Calculated properties

r²SCAN predicts that nitrogen interstitial close to the SiO₂/Si₃N₄ interface (1.1 Å into the amorphous SiO2 from interface 2, bonded to 1 N + 1 Si at charge +1, bonded to 3 Si at charge -3, Fermi level at the VBM of amorphous Si3N4, against N2 molecules) (remark: one site in one model; includes a wider rearrangement of the stack; the defect moves or rebonds away from this site; not converged with the cell's size; not checked against measurements) has a formation energy for a defect charge of -2 of 5.69 eV. r2SCAN+rVV10 with HSE06 band edges predicts that Ge replacing Te (Ge(Te)) in Mg₃CdTe₄ (P-43m, cubic) (ordered alloy) (remark: spin-orbit coupling matters here, and is left out; a charge may not be stable; the host's gap may be too narrow) has a double donor level (2+/+) above E_v of 0.71 eV, a double donor level (2+/+) below E_c of 2.04 eV, a donor level (+/0) above E_v of 0.73 eV and a donor level (+/0) below E_c of 2.03 eV. harmonic transition-state theory on RPBE//rev-vdW-DF2 gives the decomposition of surface-bound CH₃CH₂OH to surface-bound CH₃CHOH and H on Mo(110) with 10.7 coadsorbed CO per nm² (lateral cell area: 1.12 nm²) (remark: the reactant is unbound in this method, so this means little) a 200 °C forward rate constant, log10(k/s⁻¹) of -4.4, a 300 °C forward rate constant, log10(k/s⁻¹) of -1.4 and a 400 °C forward rate constant, log10(k/s⁻¹) of 0.7. r2SCAN on r2SCAN+rVV10 geometries predicts that a Ta atom (bonded to 5 Cl, and to 2 N of the surface) of intact adsorbed TaCl5 on bare GaN(10-10) (coverage 1.01 per nm²) (remark: partly dissociated, with a bond stretched by over 18%; less sure, as electrons probably drifted into a level that the hole pulls down) has a Bader charge of Ta with the core hole (hole charge included) of 2.13 e and a core-hole-induced increase in the adsorbate's Bader electron count (overestimates CT) of 0.72. HSE gives As replacing Ga (As(Ga)) in beta-Ga₂O₃ (C2/m, monoclinic) (charge +1, spin 1/2, on the Ga site with 4 O at a mean 1.84 Å, about Cs symmetry, nucleus: Ga with 4 O at 1.83 to 1.86 Å, 5.89 Å from the atom with the most spin) (remark: this charge is never the stable one; the isotropic part lacks core polarization) a smallest-magnitude principal value of the ⁶⁹Ga hyperfine tensor of 21.1 MHz, an intermediate-magnitude principal value of the ⁶⁹Ga hyperfine tensor of 21.2 MHz and a principal value of A(⁶⁹Ga) with the greatest magnitude of 24.9 MHz. HSE predicts that a complex of Mg replacing B and Mg replacing B (Mg(B)–Mg(B)) in BN (F-43m, cubic) (charge 0, spin 1, about C2v symmetry, nucleus: N with 3 B at 1.51 to 1.53 Å and 1 Mg at 1.84 Å, 2.75 Å from the atom with the most spin, mean of 2 alike) (remark: probably depends on the cell's size) has a smallest-magnitude principal value of the ¹⁴N hyperfine tensor of -0.43 MHz, an intermediate-magnitude principal value of the ¹⁴N hyperfine tensor of -0.52 MHz, a largest-magnitude principal component of the nitrogen-14 hyperfine interaction of 10.4 MHz and a part of the ¹⁴N hyperfine constant a_iso due to core-electron spin polarization of -3.81 MHz. r2SCAN ΔSCF on r2SCAN+rVV10 geometries predicts that a C atom (bonded to 2 H, C and Ga; C-C 1.53 Å, C-Ga 1.99 Å; one of 2 alike) of intact adsorbed GaEt3 on bare GaAs(110) (coverage 0.74 per nm²) (remark: its lab check passed, but had no case like this; at best metastable, as a reacted form is lower) has a C 1s binding energy (referenced to the vacuum level of the adsorbate-free surface, calibrated to one measured line) of 288.24 eV. RPBE//r2SCAN+rVV10 gives the reaction TiCl3* → TiCl2* + Cl* (further dissociation; following TiCl4 → TiCl3* + Cl*; the grafted Ti is bonded to two O of the surface) on bare monoclinic HfO₂(-111) (lateral cell area of 1.31 nm²) (remark: not checked against measurements) a reaction barrier of 0.04 eV and an energy barrier of the reverse step of 0.07 eV. harmonic transition-state theory on optB88-vdW//rev-vdW-DF2 predicts that the elementary step ScBr₃* → ScBr₂* + Br* on Al₃Sc(111) (Al/Sc termination, C₂H₅ precoverage 5.2 nm⁻²) (lateral cell area: 1.16 nm²) (remark: the same calculation in rev-vdW-DF2 missed its lab check on clean surfaces' barriers; the layer rearranges into a higher form than its reference, and a lower one may exist; getting through the layer probably has a higher barrier; may be too fast, as any rise to the separated fragments isn't counted) has a 200 °C forward rate constant, log10(k/s⁻¹) of 2.0, a 300 °C forward rate constant, log10(k/s⁻¹) of 3.8, a 400 °C forward rate constant, log10(k/s⁻¹) of 5.0 and a log10 of the reactive sticking probability at 300 °C, assuming no blocking by the layer of -1.0. optB88-vdW//rev-vdW-DF2 predicts that cyclo[C(CH3)N(CH3)SiHN(CH3)] adsorbed on Ni/Si-terminated NiSi(010) (axes b < a < c) (remark: the same calculation in rev-vdW-DF2 missed its lab check) has a formation energy with CH₄(g), NH₃(g), SiH₄(g) and H₂(g) as reference species of 2.01 eV. PBEsol on HSE06 geometries gives a Ge dangling bond (backed by two Ge and one O) (charge 0; spin moment 1 μB; 0.8 Å into the Ge from the interface; nearest its centre are Ge at 0.0 Å, O at 1.8 Å and Ge at 2.5 Å) in a stack of GeO2 on Ge(001) (remark: atoms' shifts narrowly missed their lab check; one small model of the interface) a defect-induced ΔE_B(Ge 2p) (initial state, averaged over 2 atoms 4.2 Å from the defect center) of 0.00 eV. RPBE//r2SCAN+rVV10 predicts that the etch step (*O)SiF(CH3)2 + H2O(g) → *OH + SiF(CH3)2(OH)(g) (H2O breaking the last Si-O back bond) on (101)-oriented α-cristobalite SiO₂ with 4.9 single surface silanol groups per square nanometer (1.63 nm² slab model) (remark: not checked against measurements) has a reactant adsorption energy (negative if bound) of -0.20 eV, an E(separated products) − E(separated reactants) of 0.15 eV, a relative energy of the adsorbed product state (separated reactants = 0) of -0.15 eV and a desorption energy E_des of the volatile product of 0.30 eV. PBEsol on rescaled r2SCAN geometries predicts that the Ti–O complex, with Ti substituting for Al and O sitting off-center in the Ni vacancy, in NiAl (Pm-3m, cubic) (CsCl-type structure, 108-site supercell) (remark: not checked against measurements; may include binding to the vacancy beside O; only an order of magnitude, with no vibrational entropy) has an equilibrium log₁₀[c_pair/(c_1 c_2)] in dilute solution at 100 °C (c_1 and c_2 for unpaired atoms, all concentrations per host atom) of 8.0 and an equilibrium log₁₀[c_pair/(c_1 c_2)] in dilute solution at 400 °C (c_1 and c_2 for unpaired atoms, all concentrations per host atom) of 4.8. r2SCAN ΔSCF predicts that an Al atom (bonded to 1 N at 1.81 Å and 3 O at 1.81 to 1.84 Å; bonded to the added N; 3.6 Å into the amorphous Al2O3 from the electrode's outer plane) at N on O's site (2.1 Å into the amorphous Al2O3 from the electrode's outer plane) in a stack of amorphous Al2O3 between TiN(001) electrodes (remark: atoms' shifts narrowly missed their lab check; one small model of the interface; the stack has a lower, rebuilt form; the shift's zero is unsure by a few tenths of an eV; the frozen core made Al's shifts 12% off in test molecules) has an Al 2p binding energy shift with respect to the average in defect-free amorphous Al₂O₃ at 3–5.5 Å from the metal of -0.69 eV. rev-vdW-DF2 gives the band of the bend of SiH bonded to three Ru (mixed with the wag of H bonded to Ru and Si; antisymmetric stretch of H bonded to Ru and Si; the 3rd highest in wavenumber of 3 such; one mode per cell) at the reacting site before the step Cl* + SiH3* → SiH3Cl (earlier: SiH3Cl dissociates at its bond to Cl) on bare Ru(0001) (1.0 nm² cell) (remark: such values missed their lab check in r2SCAN+rVV10) a ν̃_harm of 476 cm^-1. HSE predicts that Re replacing Ga (Re(Ga)) in luzonite-type Ga₃AlAs₄ (ordered alloy) has a zero-phonon energy for electron capture at a centre of charge +1 of 1.24 eV, a reorganisation energy λ for electron capture by a centre of charge +1 of 0.07 eV, a peak photon energy emitted if electron capture by the +1 charge state is radiative of 1.17 eV and an emission bandwidth at 300 K for electron capture by a center of charge +1 of 0.14 eV. r2SCAN+rVV10 predicts that a C atom (in C10H31N5Ta; bonded to 3 H and N; one of 10 alike) of reacted Ta(NMe2)5 (turned into C10H31N5Ta (with H from the slab, on O)) on hydroxylated anatase TiO₂(001) slab with 4.7 terminally bound OH per nm² of surface (surface concentration Γ = 0.78 nm⁻²) (remark: the real surface's full reconstruction is left out; other products may be lower) has a d(C–H) of 1.09 Å, a d(C–N) of 1.48 Å and a perpendicular height above the outermost heavy atom of the adsorbate-free substrate of 2.4 Å. rev-vdW-DF2 predicts that the cleavage of HCHO* into HCO* and H* on the (111) face of rhodium predosed with 2.5 Me-amd per square nanometre (1.57 nm² cell, Me-amd: N,N'-dimethylacetamidinate) (remark: this method missed its lab check on clean surfaces' barriers; the clean surface's cell may differ in width) has a ΔE_TS relative to the clean surface (gas-phase reference for both) of -0.11 eV. HSE predicts that a complex of N replacing O and N replacing O (N(O)–N(O)) in bixbyite Y₂O₃ (charge +1, spin 1/2, about C2 symmetry, nucleus: O with 4 Y at 2.24 to 2.33 Å, 2.97 Å from the atom with the most spin, mean of 2 alike) has a principal component of A(¹⁷O) with the smallest absolute value of 0.33 MHz, a ¹⁷O principal hyperfine coupling constant (middle by magnitude) of 0.68 MHz, a ¹⁷O principal hyperfine coupling constant (largest in magnitude) of 0.71 MHz and an A_iso^core(¹⁷O) of -0.13 MHz. r2SCAN + one-dimensional multiphonon theory with HSE06 coupling predicts that Al on Si's site next to O on N's site in beta-Si3N4 (P63/m) (on the N site with 3 Si neighbours at a mean 1.73 Å, net spin 1 μB at charge -1 and 0 μB at charge -2) (remark: one charge is never the lowest (negative U); the pair isn't bound at some charges; from an extrapolated curve; other routes probably dominate; such values missed their lab check badly, and real capture can be far faster) has a direct multiphonon hole capture cross-section at 300 K, charge state -2 of 1.3e-22 cm². HSE gives a near-interface V_As in a pseudomorphic In₀.₅Al₀.₅As/In₀.₅Ga₀.₅As(001) heterostructure (in the In₀.₅Al₀.₅As, 2.2 Å away from interface 1, site bonded to 2 aluminum and 2 indium atoms) (remark: one site in one model; one charge is only metastable; this method missed its lab check; includes rebonding) an E_T,vert(0→-1) − E_V(In₀.₅Ga₀.₅As) of 1.14 eV, a relaxation energy after the vertical transition from charge 0 to -1 of 0.48 eV, an E_T,vert(-1→0) − E_V(In₀.₅Ga₀.₅As) of 0.13 eV, a relaxation energy after the vertical transition from charge -1 to 0 of 0.53 eV and a mass-weighted structural difference between the equilibrium geometries in charge states 0 and -1 of 11.5 amu^½ Å. ωB97X-D3(BJ) predicts that the product complex (PC) for the silylation RhCl₃(g) + Si₂Cl₆(g) → Rh(SiCl₃)Cl₂(g) + SiCl₄(g) (multiplicity = 1) has a Rh–Cl distance for the extra bond between the two reactants of 2.49 Å, a bond order (Mayer) of the additional Rh···Cl bonding interaction between the reactants of 0.39 and a q_Hirshfeld (first reactant fragment) of -0.23 e. LAK on r2SCAN geometries gives Ca-substituted InAs (F-43m, 3.12% Ca occupancy on the In site, 5.6×10²⁰ cm⁻³) (non-SOC calculation, ordered array of charge-neutral dopants, undoped r2SCAN+rVV10 cell parameters) (remark: not checked against measurements) an ε_v − ε_F of 0.151 eV and a depth of the Fermi level below the CBM of 0.825 eV. r²SCAN predicts that S substituting for Si at the coincidence interface of tetragonal MoSi₂(110) with Ti(0001) (replacing one Si atom 0.5 Å from the interface, one solute per 0.71 nm², 4:9 commensurate surface cells, twist angle 0.1°, in-plane strains of 2.8% and 2.5% in Ti) (remark: not checked against measurements; an idealized interface, with no sites tried inside the Ti; a lower structure may exist; a lower, rearranged form isn't counted) has an E_seg vs. substitutional solute in bulk MoSi₂ (E_seg < 0: segregation favored) of -1.46 eV. optB88-vdW//rev-vdW-DF2 gives an adlayer of C2H5 on Al/Cu-terminated θ-CuAl2(101) (1.41 nm² cell) (remark: not checked against measurements; the surface itself rearranges; at best metastable in rev-vdW-DF2; may be far too high, as forms that rebuild the surface were set aside) an average formation energy per adsorbate at a coverage of 9.2 nm⁻², relative to gas-phase CH₄ and H₂ of 1.69 eV and an average formation energy per adsorbate at a coverage of 9.9 nm⁻², relative to gas-phase CH₄ and H₂ of 1.87 eV. r²SCAN predicts that a Ga atom (bonded to 4 O; 2.69 Å from the defect) at interstitial H (charge -1; as a hydroxyl; nearest metals Zn at 2.3 Å, Zn at 2.4 Å, Ga at 2.7 Å, Zn at 2.9 Å and Ga at 3.0 Å) in amorphous In-Ga-Zn-O (In:Ga:Zn = 2:1:3) (remark: not checked against measurements; a learned potential made the glass; it may ionize in a larger cell; metals trap two of the electrons, and in HSE06 such forms are almost never as stable as charge +1; without the cell's charged background, about 0.2 eV higher per unit of positive charge; with the core hole its sign may differ) has a Ga 1s XPS binding energy shift (initial-state approximation) referenced to the mean of all Ga sites in the defect-free film of -0.25 eV and a change in the atom's initial-state Ga 1s binding energy on introducing the defect of -0.11 eV. PBEsol on r2SCAN geometries gives an Al interstitial defect (Alᵢ) in TiSi (Pnma, orthorhombic) (remark: not checked against measurements; it pushes an atom of Si off its site) a solution energy of Al relative to bulk Al of 4.19 eV. HSE gives Pt replacing Mg (Pt(Mg)) in B1 MgO (charge 0, spin 1, about Oh symmetry, nucleus: Mg with 6 O at 2.02 to 2.11 Å, 4.25 Å from the atom with the most spin, mean of 6 alike) a C_Q(²⁵Mg) of -3.32 MHz, an EFG asymmetry parameter η of 0.00, a Voronoi spin population of the atom of 0.008 electrons, a s-projected spin magnetization within the atom's PAW sphere of 0.002 electrons, a p-projected spin magnetization within the atom's PAW sphere of 0.002 electrons and a d-orbital spin population in the atom's PAW sphere of 0.001 electrons. r²SCAN predicts that ZrO₂ in the tetragonal P42/nmc structure with Sr replacing 6.25% of the cations, charge-balanced by vacancies on 3.12% of the O sites (epitaxial constraint: polar phase (001), biaxial strain 0%, orientation of lowest energy for this phase, 1 SQS, Zr₃₀Sr₂O₆₂) (remark: the same calculation in r2SCAN+rVV10 missed its lab check; the tetragonal cell is distorted, and is tetragonal only on average) has a ΔE relative to the polar Pca2_1 film of 0.5 meV per formula unit. LAK on r2SCAN geometries gives an H atom (neighbours In at 1.85 Å (which has 5 O), Zn at 2.03 Å (3 O); nearest O at 2.63 and 2.79 Å) at an O vacancy holding two H (charge 0; as two H on metals; the missing O was bonded to 2 In and 1 Zn; nearest metals Zn at 2.0 Å, In at 2.1 Å, Zn at 2.9 Å, In at 3.1 Å and Zn at 3.4 Å) in amorphous In-Ga-Zn oxide (In:Ga:Zn = 2:1:2) (remark: such values missed their lab check, which had only other elements; a learned potential made the glass; includes a lasting rearrangement of the glass) a ²H C_Q of 0.038 MHz and an EFG asymmetry parameter η of 0.41. G0W0 from r2SCAN + r2SCAN+rVV10 relaxation energies gives a Pt interstitial defect (Ptᵢ) in monoclinic As₂Te₃ (remark: a lower state may be missing; spin-orbit coupling matters here, and is left out; less sure for a partly filled d or f shell; a charge may not be stable; not converged with the cell's size; not checked against measurements) a transition level (4+/3+) above E_v of -0.05 eV and a triple donor level (3+/2+) above E_v of 0.09 eV. HSE06-D3(BJ)//r2SCAN+rVV10 predicts that the reaction Hf(NEtMe)4 → Hf(NEtMe)3* + NEtMe* (dissociative adsorption) on bare wurtzite ZnO(10-10) (1.34 nm² cell) (remark: r2SCAN+rVV10 missed its lab check on barriers; a higher saddle may lie on the way; a lower path may exist; crowded by its periodic images; other bonds change too; the saddle covers only a later part of the step; the saddle covers only part of the step) has a reverse barrier from an intermediate of 0.50 eV.